DFT results

r²SCAN run on Co7NiSi16 (Fm-3m), (100) surface, ending in 8 Si over 4 Co and, on the other side, ending in Co3Ni over 8 Si finished: mean surface energy = 2.56 J/m², mean tensile surface stress averaged over directions = 1.7 N/m
HSE run on Mg₃BN₃ (101̄0) surface (P6₃/mmc, No. 194), top layer Mg₂N, then Mg₂B₂N₄, from the bulk band edges finished: ionization potential = 4.53 eV
HSE run on Ba₂AlNbO₆ (Fm3̄m, No. 225), missing O atom finished: transition level above valence band (+2/+1) = 3.23 eV, transition level below conduction band (+2/+1) = 1.26 eV, transition level above valence band (+1/0) = 3.71 eV, transition level below conduction band (+1/0) = 0.77 eV, transition level above valence band (0/-1) = 4.28 eV, transition level below conduction band (0/-1) = 0.20 eV
HSE run on corundum Al₂O₃, In hopping between interstitial positions, q=+3 finished: migration barrier (in all three dimensions) = 3.27 eV
r²SCAN run on CaCr₂Al₁₀ (210) surface (P4/nmm, No. 129), top layer 2 Al, then 4 Al and, on the other side, top layer CrAl₃, then 2 Ca finished: mean surface energy = 1.29 J/m², mean tensile surface stress averaged over directions = 0.7 N/m
r²SCAN run on Hf₂AlGe₃ (001) surface (Amm2, No. 38), top layer Ge, then Hf finished: work function = 4.16 eV
r2SCAN with HSE06 band edges run on CaAl₂O(BO₃)₂ (R3̄c, No. 167), Al-on-Ca antisite finished: transition level above valence band (+1/0) = 5.15 eV, transition level below conduction band (+1/0) = 1.44 eV, transition level above valence band (0/-1) = 5.77 eV, transition level below conduction band (0/-1) = 0.82 eV
HSE run on Ca₆ZrSe₈ (210) surface (Fm3̄m, No. 225), top layer Se, then Ca₂ZrSe₂, from the bulk band edges finished: ionization potential = 5.79 eV
r2SCAN with HSE06 band edges run on Sr₃GaN₃ (P6₃/m, No. 176), substitutional Mn on the Ga site (remark: further charges may be stable; Its formation energy is below zero at every Fermi level, so either the crystal takes up this defect in bulk, or a competing phase that would limit it isn't listed) finished: zero phonon line (hole capture at charge +1) = 0.83 eV, relaxation energy (hole capture at charge +1) = 0.43 eV, mean phonon energy (hole capture at charge +1) = 71 meV, lower bound on the Huang Rhys factor (hole capture at charge +1) = 6.0, classical barrier to nonradiative capture (hole capture at charge +1) = 0.10 eV
r²SCAN run on tetragonal Gd₂Mo₃O₁₂ (101) surface, top layer O, then O and O finished: outer atoms move out from slab middle (O) = -0.37 Å
r²SCAN run on chalcopyrite CuGaSe₂, neutral missing Se atom, in the selenium-rich limit finished: unrelaxed formation energy = 3.92 eV, change of net moment = 0.0 μB
r2SCAN+U run on MgCr2O4 (Fd-3m), (100) surface, ending in half a plane of Cr over 2 O finished: surface energy = 2.92 J/m2
r²SCAN run on alpha-AlAsO₄ (011̄2) surface, top layer O, then O, from the bulk band edges finished: ionization potential = 8.51 eV
r²SCAN run on 4H-SiC, pair made of substitutional vanadium on the Si site and substitutional P on the Si site finished: transition level above valence band (+2/+1) = 0.47 eV, transition level above valence band (+1/0) = 1.31 eV
r2SCAN+rVV10 with HSE06 band edges run on CdAlSbS (R3m, No. 160), substitutional Ni on the Al site, at the chemical potential limit most favorable to the defect finished: formation energy with Fermi level in mid gap = 2.79 eV
HSE run on Ba₂LaSbO₆ (R3̄, No. 148), Ba-on-La antisite (remark: further charges may be stable) finished: transition level above valence band (+1/-1) = 0.84 eV, transition level below conduction band (+1/-1) = 5.02 eV